Q: What does HSE give for the (1 0 0) Cd2HgS2Te surface (space group I-4m2, No. 119) (slab thickness = 8.6 Å)?
A: The conduction band minimum below the vacuum level is 4.18 eV.

Q: What does GGA-PBEsol give for the (1 0 0) RbAu2PSe4 surface (space group I222, No. 23) (slab thickness = 12.8 Å)?
A: The conduction band minimum below the vacuum level is 3.41 eV.

Task: estimate the r²SCAN result for the (0 0 1) orthorhombic CsAgCl2 surface (slab thickness = 11.1 Å).
Answer: conduction band minimum below the vacuum level 2.40 eV

Q: What does optB88-vdW give for an isolated sheet of Ge2SnF8 (space group C2/m, No. 12) (thickness of 3 layers)?
A: The conduction band minimum below the vacuum level is 3.85 eV.

Q: What does HISS give for the (10-10) RbKNaSb surface (space group P-3m1, No. 164) (slab thickness = 14.6 Å)?
A: The conduction band minimum below the vacuum level is 2.31 eV.

Q: What does GGA-PBEsol give for the (0 0 1) TbAgTe2 surface (space group P-42_1m, No. 113) (slab thickness = 9.4 Å) (remark: not the ground state)?
A: The conduction band minimum below the vacuum level is 4.90 eV.

Task: estimate the HSEsol+SOC result for the (1 0 1) AgBiOSe surface (space group P4/nmm, No. 129) (slab thickness = 7.3 Å).
Answer: conduction band minimum below the vacuum level 4.51 eV

Q: What does HISS give for the (1 0 0) CdSnWO6 surface (space group P4_2nm, No. 102) (slab thickness = 7.3 Å)?
A: The conduction band minimum below the vacuum level is 4.65 eV.

Q: What does mBEEF give for the (1 0 0) In5N2PAs2 surface (space group Imm2, No. 44) (slab thickness = 7.8 Å)?
A: The conduction band minimum below the vacuum level is 4.45 eV.

Task: estimate the HSE03 result for the (1 0 0) GaTaO4 surface (space group C2/m, No. 12) (slab thickness = 12.0 Å).
Answer: conduction band minimum below the vacuum level 2.50 eV

Q: What does GGA-PBEsol give for the (0 1 0) RbHgF2Br surface (space group P2_1/m, No. 11) (slab thickness = 9.7 Å)?
A: The conduction band minimum below the vacuum level is 3.74 eV.

Task: estimate the r²SCAN result for the (10-10) surface of CsMnBr3 (space group P63/mmc) (13.1 Å film) (remark: not the ground state).
Answer: conduction band minimum below the vacuum level 2.68 eV

Q: What does r2SCAN+rVV10 give for the (0 0 1) CuCo2As2O8 surface (space group P-1, No. 2) (slab thickness = 12.4 Å)?
A: The conduction band minimum below the vacuum level is 6.19 eV.

Q: What does HSE06+D3 give for an isolated sheet of InSbS (space group Cm, No. 8) (1 ML) (remark: doubtful)?
A: The conduction band minimum below the vacuum level is 5.11 eV.

Q: What does r²SCAN give for the (1 1 0) CoAsO4 surface (space group Imma, No. 74) (slab thickness = 10.0 Å)?
A: The conduction band minimum below the vacuum level is 5.01 eV.

Task: estimate the r²SCAN result for the (0 1 0) BaLaCuS3 surface (space group P2_1/m, No. 11) (slab thickness = 4.1 Å).
Answer: conduction band minimum below the vacuum level 2.22 eV

Q: What does HSE give for the (0 0 1) K2UO4 surface (space group I4/mmm, No. 139) (slab thickness = 6.6 Å)?
A: The conduction band minimum below the vacuum level is 0.71 eV.

Task: estimate the r²SCAN result for the (1 1 0) Sr2PtH6 surface (space group Cmce, No. 64) (slab thickness = 7.7 Å).
Answer: conduction band minimum below the vacuum level 1.70 eV

Task: estimate the HSE06+D3 result for a sheet of Sb4STe5 (space group C2/m) (2 layers).
Answer: conduction band minimum below the vacuum level 4.28 eV

Q: What does r2SCAN+rVV10 give for an isolated sheet of NiBi2F8 (space group C2/m, No. 12) (1 ML) (remark: not the ground state)?
A: The conduction band minimum below the vacuum level is 5.00 eV.

Q: What does HSE give for the (1 0 0) Mg3SSe2 surface (space group Immm, No. 71) (slab thickness = 9.5 Å)?
A: The conduction band minimum below the vacuum level is 3.51 eV.

Q: What does r2SCAN+rVV10 give for the (1 0 0) PbBrI surface (space group Pnma, No. 62) (slab thickness = 8.7 Å)?
A: The conduction band minimum below the vacuum level is 3.08 eV.

Q: What does HSE give for the (0 0 1) YAgSe2 surface (space group P2_12_12_1, No. 19) (slab thickness = 6.8 Å)?
A: The conduction band minimum below the vacuum level is 3.68 eV.

Q: What does GGA-PBEsol give for the (0 1 0) CsS3 surface (space group P-1, No. 2) (slab thickness = 9.1 Å)?
A: The conduction band minimum below the vacuum level is 2.75 eV.

Task: estimate the GGA-PBEsol result for the (0 0 1) BiAsS3 surface (space group Pnma, No. 62) (slab thickness = 19.5 Å).
Answer: conduction band minimum below the vacuum level 4.50 eV

Q: What does GGA-PBEsol give for the (10-10) surface of Be3ZnCd2Se3Te3 (space group P31m) (12.2 Å film)?
A: The conduction band minimum below the vacuum level is 3.74 eV.

Task: estimate the optPBE-vdW result for the (11-20) ordered Sc0.4In0.6N surface (space group R3m, No. 160) (slab thickness = 7.0 Å).
Answer: conduction band minimum below the vacuum level 3.83 eV

Q: What does GGA-PBEsol give for the (1 0 0) FrLiPo surface (space group P4/nmm, No. 129) (slab thickness = 12.9 Å)?
A: The conduction band minimum below the vacuum level is 2.53 eV.

Q: What does r²SCAN give for the (1 0 0) Na2CdGeO4 surface (space group I-4, No. 82) (slab thickness = 7.7 Å)?
A: The conduction band minimum below the vacuum level is 4.20 eV.

Task: estimate the GGA-PBEsol result for the (010) surface of CdHg4ZnS6 (space group Cm) (12.2 Å film).
Answer: conduction band minimum below the vacuum level 4.96 eV

Q: What does GGA-PBEsol give for the (11-20) wurtzite AlP surface (space group P6_3mc, No. 186) (slab thickness = 3.9 Å)?
A: The conduction band minimum below the vacuum level is 3.85 eV.

Q: What does LDA+U give for an isolated sheet of Ta2Cr2O11 (space group R-3m, No. 166) (1 ML)?
A: The conduction band minimum below the vacuum level is 6.57 eV.